First-principles data

α-Al2O3 (R-3c), La on Al's site next to interstitial Cu, charge +1, atom: Al with 6 O at 1.81 to 2.11 Å and 1 Cu at 2.17 Å, 2.2 Å from the defect; DFT (r2SCAN); ground-state partial charge on aluminum from Bader analysis 2.49 e; change in Al Bader charge relative to the perfect crystal -0.03 e
AlN(0001), with three F for every four top Al atoms, Al atom (bonded to 3 Cl, and to 2 F of the surface) of intact adsorbed AlCl3, coverage 1.00 per nm²; r2SCAN on r2SCAN+rVV10 geometries (remark: the slab has an unscreened polarization field; partly dissociated, with a bond stretched by over 18%; at best metastable, as a reacted form is lower; a bond of the surface opens); initial-state Bader charge of Al (no core hole) 2.46 e; Bader charge on core-ionised Al, counting the hole's positive charge 2.72 e; screening electrons gained by the adsorbate with the core hole (Bader count, which overstates charge transfer) 0.22